First-principles data

Formula; Symmetry; Method; Result
AgBiO2; P21/m; r2SCAN+rVV10; "electrons per atom (filled shells, O 2p) 5.0; band centre from the valence band top (filled shells, O 2p) -3.04 eV"
Ce3PuO7; Cmcm; r2SCAN+U; "plasma frequency 0.32 eV; rms Fermi velocity 0.21 ×10⁵ m/s; resistivity times mean free path 114 ×10⁻¹⁶ Ω m²; lowest plasma frequency 0.21 eV; highest plasma frequency 0.44 eV; resistivity times mean free path along best axis 57.7 ×10⁻¹⁶ Ω m²"
Sc3Rh2Ga3Ge; P-62m; r²SCAN; "reflectance (450 nm) 49 %; reflectance (550 nm) 53 %; reflectance (633 nm) 55 %; reflectance (650 nm) 55 %"
La8Ir5Ag; I-4; r²SCAN; "electrons per atom (filled shells, La 5d) 2.1; band centre from the Fermi level (filled shells, La 5d) -2.46 eV; electrons per atom (filled shells, La 4f) 0.2; band centre from the Fermi level (filled shells, La 4f) -2.12 eV; electrons per atom (filled shells, Ir 5d) 8.1; band centre from the Fermi level (filled shells, Ir 5d) -2.46 eV"